r2SCAN meta-GGA run on cubic MgRh₂Cd intermetallic [Fm3̄m] finished: magnetic moment per atom = 0.00 μ_B/atom
r2SCAN+rVV10 run on Na2MnSe3 [C2/m] finished: magnetic moment per atom = 0.00 μ_B/atom
DFT (PBE) run on hexagonal LiGaSn intermetallic [P6₃mc] finished: magnetic moment per atom = 0.00 μ_B/atom
r2SCAN meta-GGA run on tetragonal sodium calcium tin silicide NaCa₄SnSi₂ [I4/mcm] finished: magnetic moment per atom = 0.06 μ_B/atom
r2SCAN meta-GGA run on η-Co₆Mo₆C (remark: the magnetic order is undecided) finished: magnetic moment per atom = 0.73 μ_B/atom
r2SCAN meta-GGA run on orthorhombic thorium hafnium oxide Th₃HfO₈ [Cmmm] finished: magnetic moment per atom = 0.00 μ_B/atom
r2SCAN meta-GGA run on orthorhombic barium bismuth copper sulfide BaBiCuS₃ [Cmcm] finished: magnetic moment per atom = 0.00 μ_B/atom
HSE06 hybrid DFT run on orthorhombic radium barium germanide RaBaGe [Pnma] finished: magnetic moment per atom = 0.00 μ_B/atom